CoCu3Ni4 [P4/mmm] / r²SCAN / net spin moment 0.47 μ_B/atom